DFT results

With DFT (r2SCAN), we obtain for Ba1 P8 (P-1) a formation energy of -0.41 eV/atom. Calculations on Ba2CaTeO6 (Fm-3m) with DFT (r2SCAN) yield a formation energy of -2.63 eV/atom. With DFT (r2SCAN), we obtain for K1 Mn1 O8 Se2 (P-1) a formation energy of -1.22 eV/atom. Calculations on Au1 F1 Ni1 (Pmn2_1) with DFT (r2SCAN) yield a formation energy of -0.86 eV/atom.